Q: What does PBEsol give for V3Cr2W7 (Immm) ((100)-plane biaxial strain: +3.6%, cell clamped out of plane) (remark: without LO-TO splitting)?
A: The highest phonon wavenumber at q = 0 (without LO–TO splitting) is 282 1/cm.

Task: estimate the r2SCAN result for PbSnTe2 (R3m) (+2.4% axial strain in the [1-100] direction).
Answer: computed lowest direct bandgap 1.226 eV

Task: estimate the PET-OMAD-S (machine-learned potential) result for CaIrGaMg (R3m).
Answer: elastic stiffness c44 13.45 GPa, νH 0.335, polycrystalline longitudinal sound velocity 3.329 km s⁻¹, S-wave velocity of the polycrystalline material 1.659 km s⁻¹ and Debye temperature (elastic) 198.1 K

Task: estimate the HSE06 result for CaMo2O4 (I4_1/amd).
Answer: total magnetic moment per atom 0.00 μB per atom

Q: What does PBEsol give for Ti2PdN (R-3m)?
A: The elastic stiffness c13 is 119.6 GPa, the elastic stiffness c33 is 390.1 GPa, the elastic stiffness c44 is 62.17 GPa, the free-carrier plasma energy averaged over all directions is 3.833 eV, the Drude plasma frequency for light polarized in the basal plane is 4.343 eV and the product of resistivity and electron mean free path, averaged over directions is 12.77 10⁻¹⁶ Ω m².

Task: estimate the r2SCAN result for Ba6NaCd2In3 (Immm) ((010) plane strained biaxially by -1%).
Answer: maximum first-shell bond length around sodium 4.345 Å and out-of-plane strain normal to (010) 0.942 %

Task: estimate the BLYP result for SrCu2In2 (I4/mmm).
Answer: volume per atom 24.2 Å^3/atom

Task: estimate the evGW@r2SCAN result for Zn4SSe3 (P3m1).
Answer: computed lowest direct bandgap 3.090 eV

Task: estimate the PET-OMAD-S (machine-learned potential) result for ordered Sn0.125Si0.875 (Amm2).
Answer: compression modulus 79 GPa

Task: estimate the r2SCAN result for Ir5Rh3 (P4/mmm).
Answer: a 2.704 Å, lattice parameter c 15.34 Å, density 18.80 g/cm^3 and mean NN distance 2.693 Å

Task: estimate the HSE12s result for Ba2Bi2O2TeS2 (C2/m).
Answer: computed E_gap 2.09 eV

Q: What does r2SCAN give for magnesium boronitride (Mg3BN3) (P4/mmm) (remark: without LO-TO splitting)?
A: The highest phonon wavenumber at q = 0 (without LO–TO splitting) is 1777 1/cm.